Crystal  Symmetry  System  Theory  Remark  Result
diamond cubic Si  Fd-3m  Pt on Si's site, in its lowest form at each charge  r²SCAN  -  relaxation volume in charge state +1 with the Fermi level at the valence band maximum -1.2 Å3; relaxation volume in charge state +1 with the Fermi level at the conduction band minimum -4.0 Å3; (dE_f/dε_∥)_min over orientations, (001) biaxial strain, tension positive, q = +1, E_F = E_VBM -32 meV/%; (dE_f/dε_∥)_max over orientations, (001) biaxial strain, tension positive, q = +1, E_F = E_VBM 29 meV/%; rate of change of the formation energy with uniaxial-stress tensile strain along [110], q = +1, Fermi energy at the valence band edge, lowest value over orientations -59 meV/%; max ∂E_form/∂ε for [110] uniaxial stress, tension positive, maximum taken over orientations, charge state q = +1, ε_F = VBM 30 meV/%
α-quartz SiO₂  P3₂21  Pb_{Si}, M_tot = 1 μ_B at q = -1, M_tot = 0 μ_B at q = -2  HISS  other motions may carry the capture; one vibration describes it poorly; such barriers missed their lab check, and real ones can be far lower  Marcus activation energy for electron capture by the defect in charge state -1 0.20 eV
an O vacancy with added H near the interface of amorphous Al2O3 on amorphous InGaZn4O7  -  6.4 Å into the amorphous InGaZn4O7 from interface 1  r²SCAN  one site in one model; shallow levels aren't counted; the passivant doesn't stay bonded at the defect; includes a wider rearrangement of the stack  stable charge state at the a-InGaZn₄O₇ VBM 3 e; equilibrium defect charge in the n-type limit, E_F = E_C of amorphous InGaZn₄O₇ 1 e
Mo  Im-3m  interstitial N  r2SCAN + defect scattering theory  -  residual resistivity per atomic percent in the dilute limit 6.14 μΩ cm per at.%
α-AlF₃(011̄2), five-coordinated site  -  reaction AlH2* + F* + H2(g) → AlH3* + HF(g) at a top Al atom (originally bonded to 5 F), periodic surface cell, 1.92 nm² in area  r2SCAN+rVV10  not checked against measurements  reaction energy ΔE for taking up the ligand 2.38 eV
ZnO  -  (V_{O}–V_{O}) defect complex, M_tot = 0 μ_B at q = +2, M_tot = 1 μ_B at q = +1  HSE06  one charge is never the lowest (negative U)  trap level E_t − E_v (+1/+2) 2.05 eV; trap depth E_c − E_t (+1/+2) 0.50 eV
Ge(001)-(2×1):Cl surface, apart from the reacting sites  -  reaction Si3H8(g) → Si2H5* + SiH3* (dissociative adsorption) at the two atoms of one dimer (bare Ge and bare Ge), slab model with a 2.56 nm² lateral cell  r2SCAN+rVV10  not checked against measurements  E_ads before reaction (negative = bound) -0.90 eV; energy change from the separated reactants to the product, at the best site located -2.32 eV
bare W(110)  -  reaction Ta(NtBu)(NMe2)3 → Ta(NMe2)3* + NtBu* (Ta(NtBu)(NMe2)3 = (tert-butylimido)tris(dimethylamido)tantalum), 1.13 nm² cell  r2SCAN+rVV10  this method missed its lab check on barriers; crowded by its periodic images  energy barrier with respect to the adsorbed state 0.82 eV; TS energy relative to separated reactants -3.78 eV
borophosphosilicate glass with three B and two P to 14 Si (modelled as Si28B6P4O75)  -  reaction B-O + H2O → B-OH + H-O of one molecule with one B-O bond, at one 1.37 Å bond picked for a low transition state, with the attacked B bonded to 3 O, and the leaving O to 1 B and 1 Si at an angle of 123° to the bond  transition-state theory on r2SCAN+rVV10  not checked against measurements; the glass is a bond-switching model; no tunnelling or back reaction  log10 prefactor (s⁻¹, incl. ZPE term, 25 °C) 15.0; log10 rate coefficient (s⁻¹, molecule already at the bond, 400 °C) 5.6; log10 of the reaction rate per bond in s⁻¹ at 400 °C, in equilibrium with the gas at 1 bar 1.5; log10 prefactor (s⁻¹, incl. ZPE term, 400 °C) 14.1; log10 rate coefficient (s⁻¹, molecule already at the bond, 900 °C) 9.0; log10 of the reaction rate per bond in s⁻¹ at 900 °C, in equilibrium with the gas at 1 bar 2.9
rock salt-type ZnO:Li,Ga (4.17% Li, 4.17% Ga, relative to all cations)  -  unstressed, disorder represented by a single Zn₄₄Li₂Ga₂O₄₈ quasirandom cell  r2SCAN+rVV10  not checked against measurements  lattice constant a 4.246 Å
gas-phase reaction e + FeH₂ → FeH + H⁺ + 2e  -  -  PBE0-D3(BJ)//ωB97X-D3(BJ)  not checked against measurements  thermochemical onset at 0 K 16.40 eV
wurtzite Al₀.₆₇Sc₀.₃₃N alloyed with La at 16.7% of the cation sites  -  zero external stress, single Al₂₄Sc₁₆La₈N₄₈ SQS cell, concerted ferroelectric switching via layered hexagonal geometry  r²SCAN  the same calculation in r2SCAN+rVV10 missed its lab check; real films switch at far lower fields  intrinsic coercive field from the maximum slope of the switching path, forward 26.1 MV/cm; intrinsic E_c from the steepest slope of the path (backward) 27.5 MV/cm